Relaxed structures from a DFT study of an ordered monolayer of the phosphonic acid C11H26NO3P (R-PO(OH)2 → RPO3H* + ½ H2, R = 11-aminoundecyl) on bare Ir(111)

They can include metastable forms, forms that only their symmetry keeps from distorting, and reference structures, such as a clean host or a free molecule. Many lattices were held, and may come from another functional. Learned potentials proposed many of the starting structures, and made any amorphous part.

A slab (11 C, 25 H, 16 Ir, 1 N, 3 O and 1 P atoms), relaxed in rev-vdW-DF2 with the first 8 atoms held:
57
Lattice="2.7109 4.6954 0 -2.7109 4.6954 0 0 0 42" pbc="T T F"
Ir 0 1.565 1
Ir -1.355 3.913 1
Ir 1.355 3.913 1
Ir 0 6.261 1
Ir 0 3.13 3.213
Ir -1.355 5.478 3.213
Ir 1.356 5.478 3.213
Ir 0 7.826 3.213
Ir 0.008 4.699 5.449
Ir 2.705 4.691 5.426
Ir -1.35 7.048 5.436
Ir 1.345 7.039 5.428
Ir -0.004 1.566 7.586
Ir -1.348 3.916 7.594
Ir 1.366 3.923 7.671
Ir 0.009 6.265 7.675
O 1.473 3.913 9.781
O -0.019 6.324 9.797
H -0.202 1.56 10.214
P -0.969 7.29 10.531
O 0.372 1.876 10.96
H 0.816 7.974 11.861
C -0.225 7.696 12.114
H 1.613 4.978 12.178
H -0.176 6.77 12.714
C 1.807 4.148 12.876
H 0.827 3.818 13.267
H -1.704 4.812 13.616
H -0.572 2.028 13.88
C -0.013 9.341 14.017
C -0.496 1.249 14.662
H 0.087 8.552 14.788
H 1.192 5.809 15.065
H -1.249 6.524 15.37
H -0.021 3.842 15.618
C 0.434 1.731 15.776
C 0.018 3.062 16.402
H 0.495 0.956 16.565
H -1.014 2.977 16.796
H 1.984 3.598 17.133
H 0.511 5.628 17.384
C 0.951 3.513 17.527
C 0.544 4.842 18.164
H 0.991 2.728 18.306
H -0.493 4.759 18.546
H -0.205 0.666 18.904
H 1.02 7.402 19.114
C 1.471 5.291 19.295
C 1.075 6.633 19.909
H 1.494 4.519 20.087
H 0.058 6.563 20.343
H 0.359 2.437 20.569
H -1.112 4.418 20.843
C -0.663 2.412 20.994
N -0.94 3.727 21.58
H -0.637 1.675 21.816
H -1.787 3.695 22.153
